When a 5-layer stack of BN in Ab Bc Ca Bc Cb stacking (sites lettered from the bottom, anions in capitals) is calculated with r2SCAN+rVV10 (remark: not checked against measurements), the K-point valence band edge referenced to the upper vacuum level is -5.974 eV, the VBM weight on layer 1 from the bottom is 100 %, the VBM weight on layer 2 from the bottom is 0.00 %, the VBM weight on layer 3 from the bottom is 0.00 %, the VBM weight on layer 4 from the bottom is 0.00 % and the VBM weight on layer 5 from the bottom is 0.00 %.